* amorphous InZnO_x (In/Zn = 2/1), metal atom (of those within 4 Å) whose 1s level changes most at interstitial H (charge +1): r2SCAN (remark: such values missed their lab check; a learned potential made the glass; some sites include a lasting rearrangement of the glass) size of the quadrupole coupling C_Q of ⁶⁷Zn (mean over 4 sites where that is Zn) 16.0 MHz, size of the quadrupole coupling C_Q of ⁶⁷Zn (lowest of 4 sites where that is Zn) 11.7 MHz, size of the quadrupole coupling C_Q of ⁶⁷Zn (highest of 4 sites where that is Zn) 20.1 MHz, scatter (1σ) of the size of the quadrupole coupling C_Q of ⁶⁷Zn (over 4 sites where that is Zn) 3.4 MHz